Simulation summary

third intermediate (INT3) in the aqueous H3PO4 cleavage of the Hf-O bond of Hf(OH)3-OHf(OH)3, a cluster model of HfO2, 1 further explicit water, etchant at 1 mol/L, a path on which the metal first binds the new group; at this point: with the bond whole and a new group other than water on the metal / B3LYP-D4/C-PCM / interatomic distance r(Hf-O) for the bond to the departing group: 2.144 Å